Simulation summary

surface decomposition of CH2CHNH2* to CHCHNH2* + H* on the Al termination of NiAl(100) by harmonic transition-state theory on RPBE//rev-vdW-DF2 → log10 of the rate constant of the forward reaction in s⁻¹ at 200 °C -0.5, log10 of the rate constant of the forward reaction in s⁻¹ at 300 °C 1.9, log10 of the rate constant of the forward reaction in s⁻¹ at 400 °C 3.6, log10 of the reverse rate constant in s⁻¹ at 300 °C, per site at unit coverages -0.3, log₁₀ of the surface reaction probability per collision from the gas phase at 300 °C -1.8
reaction Al(C2H5)2(Cp)* → Al(C2H5)2* + (Cp)* on Al/Cu-terminated θ-CuAl2(101) by harmonic transition-state theory on r2SCAN+rVV10//rev-vdW-DF2 (remark: the same calculation in rev-vdW-DF2 missed its lab check on barriers) → log10 of the rate constant of the forward reaction in s⁻¹ at 200 °C 8.4, log10 of the rate constant of the forward reaction in s⁻¹ at 300 °C 9.2, log10 of the rate constant of the forward reaction in s⁻¹ at 400 °C 9.7, log10 of the reverse rate constant in s⁻¹ at 300 °C, per site at unit coverages 7.2, log₁₀ of the surface reaction probability per collision from the gas phase at 300 °C 0.0